Computed values

| Crystal | Symmetry | System | Method | Result |
|---|---|---|---|---|
| tetragonal bismuth cobalt aluminum oxide (Bi$_2$CoAlO$_6$) | P4/mmm | - | MACE-MPA-0 (machine-learned potential) | G$_{VRH}$ 84.72 GPa; E$_{VRH}$ 212.0 GPa; C$_{11}$ 262.4 GPa; C$_{12}$ 65.57 GPa; C$_{13}$ 95.11 GPa; C$_{33}$ 242.7 GPa |
| rhombohedral intermetallic Zr$_2$PtNiSn$_2$ | R3m | +3% [1-100] uniaxial strain | AM05 | theoretical band gap 0.58 eV |
| tetragonal SiGa | I-4m2 | - | LDA | DOS near E$_F$ (about ±0.2 eV) 0.422 states/eV per atom; average band velocity magnitude at E$_F$ 11.73 10⁵ m/s |
| Ni2GeSi | Pmc21 | +6.75% shear strain between [010] and [001] | GGA-PBEsol | DOS near E$_F$ (about ±0.2 eV) 0.312 states/eV per atom |
| orthorhombic intermetallic TaAg | Cmmm | using the WAg cell parameters | r²SCAN | DOS near E$_F$ (about ±0.2 eV) 0.622 states/eV per atom; average band velocity magnitude at E$_F$ 6.335 10⁵ m/s |
| TaNbO5 | Pm | at 8 GPa | HSE06@PBE | theoretical minimum vertical band gap 5.180 eV |
| TaSbO5 | Cmcm | - | GGA-PBEsol | electron band mass 0.44 m_e |
| Zr3TaAl2C2 | P3m1 | +0.75% uniaxial strain along [0001] | r²SCAN | theoretical band gap 0.00 eV |
| ordered GeS$_{0.5}$Se$_{0.5}$ | - | nanosheet | GGA-PBEsol | electron affinity χ 3.37 eV |
| PtNiCu | P3m1 | - | GGA-PBEsol | E$_{form}$ -0.01 eV per atom |
| orthorhombic ordered In$_{0.5}$Ga$_{0.5}$P$_{0.5}$Sb$_{0.5}$ | Pmm2 | - | PET-MAD-S 1.6 (machine-learned potential) | minimum optical phonon frequency ω$_{min}$ at the Γ point (imaginary modes negative) 64.83 cm⁻¹ |
| monoclinic ordered Mg$_{0.5}$Zn$_{0.5}$S | Cm | -1.2% (001) biaxial strain | r²SCAN | energy difference ΔE with respect to the unstrained lattice 2.505 meV/atom; avg. in-plane stress (+ = tension) -1.565 GPa |
| monoclinic intermetallic Ag$_2$Cu$_3$AuSn$_2$ | Pm | - | MACE-MPA-0 (machine-learned potential) | E$_{form}$ 0.02 eV per atom |
| monoclinic ordered MoS$_{0.25}$Se$_{1.75}$ | Pm | +1% [100] uniaxial strain | vdW-DF-cx | theoretical band gap 0.78 eV |
| tetragonal cadmium mercury sulfide (Cd$_2$HgS$_3$) | I-4m2 | - | PET-OMat-S (machine-learned potential) | cell volume per atom 26.4 Å³/atom |
| beta-Ga2O3 | C2/m | +2% uniaxial strain along [010] | GGA-PBE | distance from O to its farthest first-shell neighbor 2.139 Å; mean strain normal to the load axis -0.543 % |